Computed values

At the PBEsol on HSE06 bands + spin-orbit coupling level, LiCdP [P63mc] shows a directionally averaged electron mobility at 300 K of 1383 cm2/V·s, a mobility of electrons within the basal plane at T = 300 K of 1121 cm2/V·s, a μe along c at 300 K of 1906 cm2/V·s, an isotropically averaged hole mobility (T = 300 K) of 147.8 cm2/V·s, a hole mobility perpendicular to the c axis at 300 K of 63.01 cm2/V·s and a hole mobility μh along [001] at 300 K of 317.4 cm2/V·s.
At the PBEsol on HSE06 bands + spin-orbit coupling level, ordered AlAs0.5Sb0.5 [#156] (external pressure of 2 GPa) shows a directionally averaged electron mobility at 300 K of 2923 cm2/V·s, a mobility of electrons within the basal plane at T = 300 K of 3215 cm2/V·s, a μe along c at 300 K of 2339 cm2/V·s, an isotropically averaged hole mobility (T = 300 K) of 695.0 cm2/V·s, a hole mobility perpendicular to the c axis at 300 K of 950.7 cm2/V·s and a hole mobility μh along [001] at 300 K of 183.8 cm2/V·s.
According to PBEsol on HSE06 bands + spin-orbit coupling, Ga2 Ge1 Mg1 N4 [#121] has a directionally averaged electron mobility at 300 K of 1220 cm2/V·s, a mobility of electrons within the basal plane at T = 300 K of 1210 cm2/V·s, a μe along c at 300 K of 1241 cm2/V·s, an isotropically averaged hole mobility (T = 300 K) of 58.52 cm2/V·s, a hole mobility perpendicular to the c axis at 300 K of 55.77 cm2/V·s and a hole mobility μh along [001] at 300 K of 64.00 cm2/V·s.
At the PBEsol on HSE06 bands + spin-orbit coupling level, ordered Mg0.5Cd0.25Zn0.25O [#115] (biaxial ε∥ = +3%, (001) plane) shows a directionally averaged electron mobility at 300 K of 170.7 cm2/V·s, an average in-plane electron mobility at 300 K (strain plane) of 171.2 cm2/V·s and a cross-plane electron mobility (normal to the strained plane, 300 K) of 169.7 cm2/V·s.
According to PBEsol on HSE06 bands + spin-orbit coupling, Al1 Ga2 P3 [#119] (biaxial ε∥ = +1%, (001) plane) has a directionally averaged electron mobility at 300 K of 382.7 cm2/V·s, an average in-plane electron mobility at 300 K (strain plane) of 523.6 cm2/V·s, a cross-plane electron mobility (normal to the strained plane, 300 K) of 100.8 cm2/V·s, an isotropically averaged hole mobility (T = 300 K) of 255.2 cm2/V·s, a hole mobility at 300 K averaged over directions in the strained plane of 235.9 cm2/V·s and a μh (300 K, perpendicular to the strained plane) of 293.7 cm2/V·s.
According to PBEsol on HSE06 bands + spin-orbit coupling, As1 B2 Sb1 [#160] has a directionally averaged electron mobility at 300 K of 709.3 cm2/V·s, a mobility of electrons within the basal plane at T = 300 K of 709.5 cm2/V·s, a μe along c at 300 K of 709.0 cm2/V·s, an average in-plane electron mobility at 300 K (strain plane) of 709.5 cm2/V·s, a cross-plane electron mobility (normal to the strained plane, 300 K) of 709.0 cm2/V·s and a hole mobility perpendicular to the c axis at 300 K of 4672 cm2/V·s.
According to PBEsol on HSE06 bands + spin-orbit coupling, ordered Sc0.75Ga0.25N [#47] (biaxial ε∥ = +0.8%, (010) plane) has a directionally averaged electron mobility at 300 K of 362.5 cm2/V·s, an average in-plane electron mobility at 300 K (strain plane) of 498.6 cm2/V·s, a cross-plane electron mobility (normal to the strained plane, 300 K) of 90.38 cm2/V·s, an isotropically averaged hole mobility (T = 300 K) of 185.2 cm2/V·s, a hole mobility at 300 K averaged over directions in the strained plane of 211.3 cm2/V·s and a μh (300 K, perpendicular to the strained plane) of 132.9 cm2/V·s.
According to PBEsol on HSE06 bands + spin-orbit coupling, silver aluminum selenide [#115] has a directionally averaged electron mobility at 300 K of 616.9 cm2/V·s, a mobility of electrons within the basal plane at T = 300 K of 617.0 cm2/V·s, a μe along c at 300 K of 616.9 cm2/V·s, an isotropically averaged hole mobility (T = 300 K) of 41.70 cm2/V·s, a hole mobility perpendicular to the c axis at 300 K of 40.02 cm2/V·s and a hole mobility μh along [001] at 300 K of 45.07 cm2/V·s.